harmonic transition-state theory on r²SCAN+rVV10//rev-vdW-DF2 run on decomposition of adsorbed RhO(hfac) to adsorbed RhO and adsorbed hfac on Rh(211), hfac: hexafluoroacetylacetonate (remark: the same calculation in rev-vdW-DF2 missed its lab check on barriers; the barrier may be too low, as DFT didn't follow the whole path; the saddle is mainly another motion than the bond's breaking; the slab's lower magnetic state isn't used) finished: log10 of the forward rate constant in s⁻¹ (200 °C) = 5.9, log10 of the forward rate constant in s⁻¹ (300 °C) = 7.2, log10 of the forward rate constant in s⁻¹ (400 °C) = 8.2, log10 of the backward rate constant in s⁻¹ (300 °C, per site at unit coverages) = 5.8
harmonic transition-state theory on optB88-vdW//rev-vdW-DF2 run on the reaction AlF* → Al* + F* on Al/Co-terminated CoAl(110) (remark: the same calculation in rev-vdW-DF2 missed its lab check on barriers) finished: log10 of the forward rate constant in s⁻¹ (200 °C) = -2.6, log10 of the forward rate constant in s⁻¹ (300 °C) = 0.0, log10 of the forward rate constant in s⁻¹ (400 °C) = 1.8, log10 of the backward rate constant in s⁻¹ (300 °C, per site at unit coverages) = 12.0, log10 of the reaction probability per collision from the gas (300 °C) = 0.0